| compound | symmetry | system | functional | remark | result |
|---|---|---|---|---|---|
| SiO2 | Pnnm | N substituting for O (site 1 of 3), 6.25% N | r2SCAN+D4 | - | total spin magnetic moment of the cell 1 μ_B; maximum spin magnetic moment on a single atom 0.612 μ_B |
| spinel Ga2ZnO4 | Fd-3m | rhenium substitutional on gallium (Re_Ga), 25% Re-doped | GGA-PBEsol | doubtful: the moment doesn't fit the electron count, so bands are partly filled on this k-mesh | total spin magnetic moment of the cell 2.142 μ_B; maximum spin magnetic moment on a single atom 1.275 μ_B |
| gallium aluminum nitride Ga3AlN4 | I-42m | neutral gallium monovacancy (V_Ga) (site 2 of 2), cell size N_atoms = 32 | DFT-LDA | doubtful: the moment doesn't fit the electron count, so bands are partly filled on this k-mesh | total spin magnetic moment of the cell 0.867 μ_B; maximum spin magnetic moment on a single atom 0.207 μ_B |
| magnesium manganese nitride Mg3MnN3 | Cmcm | phosphorus substitutional on nitrogen (P_N) (6-fold site), 1-in-12 replacement | r²SCAN | - | total spin magnetic moment of the cell 0.000 μ_B; maximum spin magnetic moment on a single atom 1.751 μ_B |
| manganese gallium oxide MnGa2O4 | I-4 | neutral manganese monovacancy (V_Mn), cell size N_atoms = 35 | GGA-PBEsol | - | total spin magnetic moment of the cell 18 μ_B; maximum spin magnetic moment on a single atom 3.987 μ_B |
| magnesium cadmium zinc oxide MgCdZn2O4 | I-4 | copper substitutional on cadmium (Cu_Cd), 1-in-5 replacement | PBEsol+U | - | total spin magnetic moment of the cell 1 μ_B; maximum spin magnetic moment on a single atom 0.782 μ_B |
| strontium nickel zinc fluoride SrNi2ZnF8 | Cmmm | hydrogen substitutional on fluorine (H_F) (next to 2 Ni and 1 Zn), 1-in-32 replacement | GGA-PBEsol | - | total spin magnetic moment of the cell 16 μ_B; maximum spin magnetic moment on a single atom 1.677 μ_B |
| Cs4SSe | R-3m | neutral Cs vacancy (10-fold site), 24-atom cell | r²SCAN | - | total spin magnetic moment of the cell 1 μ_B; maximum spin magnetic moment on a single atom 0.154 μ_B |
| CaGe2O5 | Pbam | gold substitutional on germanium (Au_Ge) (6-fold site), 1-in-8 replacement | GGA-PBEsol | - | total spin magnetic moment of the cell 1 μ_B; maximum spin magnetic moment on a single atom 0.350 μ_B |
| potassium copper hydride KCuH2 | C2/m | neutral copper monovacancy (V_Cu), cell size N_atoms = 32 | rMS-RPBEl | doubtful: the moment doesn't fit the electron count, so bands are partly filled on this k-mesh | total spin magnetic moment of the cell 0.558 μ_B; maximum spin magnetic moment on a single atom 0.156 μ_B |
| M-TaYO4 | C2/c | chromium substitutional on yttrium (Cr_Y), 1-in-4 replacement | PBEsol+SOC | - | total spin magnetic moment of the cell 2.999 μ_B; maximum spin magnetic moment on a single atom 2.782 μ_B; largest absolute orbital contribution to an atom's magnetic moment 0.054 μ_B |
| Zr2Co12Si7 | P-6 | Sb substituting for Si (site 1 of 3), 1 in 14 | GGA-PBEsol | doubtful | total spin magnetic moment of the cell 0.490 μ_B; maximum spin magnetic moment on a single atom 0.030 μ_B |